Simulation summary

Within r2SCAN meta-GGA, Re substituting for Ge (Re_Ge) in beta-molybdenum digermanide (1 out of 18) is found to have a density of states within about 0.4 eV of the Fermi level of 0.372 states/eV per atom. Within GGA-PBEsol, Y5InGa2 in No. 69 is found to have a density of states within about 0.4 eV of the Fermi level of 1.044 states/eV per atom. Within GGA-PBEsol, In5AlN3P3 in P3m1 is found to have a density of states within about 0.4 eV of the Fermi level of 0.068 states/eV per atom. Within TM, Ru2IrRhCo5Pt in No. 8 is found to have a density of states within about 0.4 eV of the Fermi level of 1.296 states/eV per atom, a spin polarisation near the Fermi level of -20.79 % and a largest spin moment on one atom of 1.870 μB. Neutral Ta on the W site (Ta_W) in Ta5W in No. 65 (calculated in a cell of 24 atoms) was studied in r2SCAN+SOC, where its density of states within about 0.4 eV of the Fermi level equals 1.139 states/eV per atom. Within GGA-PBEsol, neutral Al on the Ir site (Al_Ir) in Ti2IrNiCu2Al2 in No. 115 (calculated in a cell of 32 atoms) is found to have a density of states within about 0.4 eV of the Fermi level of 0.502 states/eV per atom. Within r2SCAN+SOC, CuPd7Ag10 in No. 2 (close dopant pair) is found to have a density of states within about 0.4 eV of the Fermi level of 0.330 states/eV per atom. Ga substituting for In in Pt4Pd5In4 in P-1 (1 in 8) was studied in GGA-PBEsol, where its density of states within about 0.4 eV of the Fermi level equals 0.437 states/eV per atom. Within GGA-PBEsol, neutral Zr on the Pd site (Zr_Pd) in ZrPdAg in No. 194 (calculated in a cell of 36 atoms) is found to have a density of states within about 0.4 eV of the Fermi level of 0.722 states/eV per atom. V2WB6 in No. 191 was studied in OFR2, where its density of states within about 0.4 eV of the Fermi level equals 0.442 states/eV per atom. Within MS1, Bi substituting for Sn (Bi_Sn) in a sheet of HfMoSn2Se8 (1 out of 6) (remark: doubtful: a reported test of magnetic order or of stability may not show what is said of it) is found to have a density of states within about 0.4 eV of the Fermi level of 0.240 states/eV per atom. Within r2SCAN+rVV10, perovskite LiNiH3 is found to have a density of states within about 0.4 eV of the Fermi level of 0.156 states/eV per atom. Bi substituting for Ti in TiS in P63/mmc (1 in 18) was studied in r2SCAN+SOC, where its density of states within about 0.4 eV of the Fermi level equals 0.665 states/eV per atom. A neutral C vacancy (site 2 of 6) in GeSi3C3Sn in P3m1 (48-atom cell) was studied in HSE06 hybrid DFT, where its density of states within about 0.4 eV of the Fermi level equals 0.100 states/eV per atom. As substituting for Ge (As_Ge) in TaW4Ge2Si8 in No. 139 (25% As doping) was studied in r2SCAN meta-GGA, where its density of states within about 0.4 eV of the Fermi level equals 0.178 states/eV per atom. Within WC, NbPd14Zn in No. 123 is found to have a density of states within about 0.4 eV of the Fermi level of 1.044 states/eV per atom.